[MACE-MPA-0 (machine-learned potential)] Ag1 Ga1 Ge1 O4 in No. 82: C44 = 23.96 GPa, Poisson's ratio from the Hill-averaged bulk and shear moduli = 0.331, longitudinal sound speed in the polycrystalline material = 4.188 km s⁻¹, v_t (polycrystal) = 2.104 km s⁻¹, elastic-constant Debye temperature T_D = 281.5 K
[PET-MAD-S 1.6 (machine-learned potential)] Ge1 Sb2 Te1 Tl4 in No. 121: C44 = 20.28 GPa, Poisson's ratio from the Hill-averaged bulk and shear moduli = 0.342, longitudinal sound speed in the polycrystalline material = 2.834 km s⁻¹, v_t (polycrystal) = 1.390 km s⁻¹, elastic-constant Debye temperature T_D = 140.5 K
[PET-OMat-S (machine-learned potential)] C5 Si4 Ta1 in No. 156 (remark: doubtful: the cell is unstable against strain in DFT): C44 = 83.98 GPa, Poisson's ratio from the Hill-averaged bulk and shear moduli = 0.240, longitudinal sound speed in the polycrystalline material = 8.416 km s⁻¹, v_t (polycrystal) = 4.920 km s⁻¹, elastic-constant Debye temperature T_D = 725.0 K
[PET-MAD-S 1.6 (machine-learned potential)] Ge2 Ta1 Ti3 in No. 164: C44 = 52.94 GPa, Poisson's ratio from the Hill-averaged bulk and shear moduli = 0.304, longitudinal sound speed in the polycrystalline material = 5.225 km s⁻¹, v_t (polycrystal) = 2.773 km s⁻¹, elastic-constant Debye temperature T_D = 367.3 K
[MACE-MPA-0 (machine-learned potential)] Ag3 In2 in No. 164: C44 = 13.98 GPa, Poisson's ratio from the Hill-averaged bulk and shear moduli = 0.394, longitudinal sound speed in the polycrystalline material = 2.991 km s⁻¹, v_t (polycrystal) = 1.250 km s⁻¹, elastic-constant Debye temperature T_D = 150.0 K
[PET-OMat-S+D3(BJ) (machine-learned potential)] trigonal K2SiH6: C44 = 14.24 GPa, Poisson's ratio from the Hill-averaged bulk and shear moduli = 0.225, longitudinal sound speed in the polycrystalline material = 5.103 km s⁻¹, v_t (polycrystal) = 3.039 km s⁻¹, elastic-constant Debye temperature T_D = 440.7 K
[PBE0-1/3] LiCuIn2Se4 in I-42m: C44 = 27.02 GPa, highest Gamma-point phonon wavenumber of the calculated cell = 354.9 cm⁻¹, Poisson's ratio from the Hill-averaged bulk and shear moduli = 0.311, longitudinal sound speed in the polycrystalline material = 3.826 km s⁻¹, v_t (polycrystal) = 2.003 km s⁻¹, elastic-constant Debye temperature T_D = 227.5 K
[DFT-PBEsol] Cd1 Hg2 Te4 Zn1 in No. 115: C44 = 21.73 GPa, Poisson's ratio from the Hill-averaged bulk and shear moduli = 0.340, longitudinal sound speed in the polycrystalline material = 3.042 km s⁻¹, v_t (polycrystal) = 1.497 km s⁻¹, elastic-constant Debye temperature T_D = 156.5 K
[PET-MAD-S 1.6 (machine-learned potential)] BaMg2Bi2 in I4/mmm: C44 = 10.07 GPa, Poisson's ratio from the Hill-averaged bulk and shear moduli = 0.282, longitudinal sound speed in the polycrystalline material = 2.921 km s⁻¹, v_t (polycrystal) = 1.610 km s⁻¹, elastic-constant Debye temperature T_D = 167.2 K
[SevenNet-l3i5 (machine-learned potential)] LaHf2Zn in P4/mmm: C44 = 30.11 GPa, Poisson's ratio from the Hill-averaged bulk and shear moduli = 0.376, longitudinal sound speed in the polycrystalline material = 3.256 km s⁻¹, v_t (polycrystal) = 1.452 km s⁻¹, elastic-constant Debye temperature T_D = 170.4 K
[PET-OMat-S (machine-learned potential)] Al5P3AsSb in R3m: C44 = 33.90 GPa, Poisson's ratio from the Hill-averaged bulk and shear moduli = 0.269, Vickers hardness (empirical model) = 5.682 GPa, longitudinal sound speed in the polycrystalline material = 6.239 km s⁻¹, v_t (polycrystal) = 3.506 km s⁻¹, elastic-constant Debye temperature T_D = 408.2 K
[EAM (force field)] Ag3 Al2 Cu1 in No. 156: C44 = 22.22 GPa, Poisson's ratio from the Hill-averaged bulk and shear moduli = 0.364, longitudinal sound speed in the polycrystalline material = 4.363 km s⁻¹, v_t (polycrystal) = 2.017 km s⁻¹, elastic-constant Debye temperature T_D = 266.8 K
[PET-OMat-S (machine-learned potential)] B1 Pt1 Rh2 Y1 in No. 123: C44 = 46.82 GPa, Poisson's ratio from the Hill-averaged bulk and shear moduli = 0.329, longitudinal sound speed in the polycrystalline material = 4.983 km s⁻¹, v_t (polycrystal) = 2.516 km s⁻¹, elastic-constant Debye temperature T_D = 339.4 K
[PET-OMat-S (machine-learned potential)] Nb1 Pt4 in No. 87: C44 = 117.7 GPa, Poisson's ratio from the Hill-averaged bulk and shear moduli = 0.346, longitudinal sound speed in the polycrystalline material = 4.429 km s⁻¹, v_t (polycrystal) = 2.147 km s⁻¹, elastic-constant Debye temperature T_D = 285.5 K
[SevenNet-l3i5 (machine-learned potential)] Ca2 Cd1 Mg1 O4 in No. 160: C44 = 17.21 GPa, Poisson's ratio from the Hill-averaged bulk and shear moduli = 0.376, longitudinal sound speed in the polycrystalline material = 5.603 km s⁻¹, v_t (polycrystal) = 2.500 km s⁻¹, elastic-constant Debye temperature T_D = 330.2 K
[PET-OMAD-S (machine-learned potential)] Al2CS in I-42d: C44 = 93.00 GPa, Poisson's ratio from the Hill-averaged bulk and shear moduli = 0.257, longitudinal sound speed in the polycrystalline material = 8.642 km s⁻¹, v_t (polycrystal) = 4.944 km s⁻¹, elastic-constant Debye temperature T_D = 660.5 K
[PET-OMat-S+D3(BJ) (machine-learned potential)] Al1 In1 Mg3 S6 in No. 160: C44 = 11.18 GPa, Poisson's ratio from the Hill-averaged bulk and shear moduli = 0.385
[PET-OMat-S (machine-learned potential)] Cu1 Hf2 Ru1 in No. 123: C44 = 63.36 GPa, Poisson's ratio from the Hill-averaged bulk and shear moduli = 0.324, longitudinal sound speed in the polycrystalline material = 4.313 km s⁻¹, v_t (polycrystal) = 2.202 km s⁻¹, elastic-constant Debye temperature T_D = 285.6 K
[DFT-HSE06] Hf1 Ru1 Si2 V1 in No. 119 (remark: doubtful): C44 = 89.40 GPa
[DFT-PBEsol] Al3 As6 Ga2 Tl1 in No. 156: C44 = 27.50 GPa, Poisson's ratio from the Hill-averaged bulk and shear moduli = 0.278, longitudinal sound speed in the polycrystalline material = 4.656 km s⁻¹, v_t (polycrystal) = 2.583 km s⁻¹, elastic-constant Debye temperature T_D = 297.1 K
[SevenNet-0 (machine-learned potential)] Ge1 N2 O1 Ti1 in No. 107: C44 = 25.66 GPa, Poisson's ratio from the Hill-averaged bulk and shear moduli = 0.383
[MACE-MPA-0 (machine-learned potential)] Pd4NiAu in P4/mmm: C44 = 75.45 GPa, Poisson's ratio from the Hill-averaged bulk and shear moduli = 0.352, longitudinal sound speed in the polycrystalline material = 4.179 km s⁻¹, v_t (polycrystal) = 1.999 km s⁻¹, elastic-constant Debye temperature T_D = 270.4 K
[MACE-MPA-0 (machine-learned potential)] Li5Pt in P-62m: C44 = 11.53 GPa, Poisson's ratio from the Hill-averaged bulk and shear moduli = 0.328, longitudinal sound speed in the polycrystalline material = 3.210 km s⁻¹, v_t (polycrystal) = 1.623 km s⁻¹, elastic-constant Debye temperature T_D = 216.8 K
[PET-OMat-S (machine-learned potential)] B2 In5 P1 Sb6 in No. 160: C44 = 17.21 GPa, Poisson's ratio from the Hill-averaged bulk and shear moduli = 0.314, Vickers hardness (empirical model) = 2.913 GPa, longitudinal sound speed in the polycrystalline material = 3.614 km s⁻¹, v_t (polycrystal) = 1.881 km s⁻¹, elastic-constant Debye temperature T_D = 202.8 K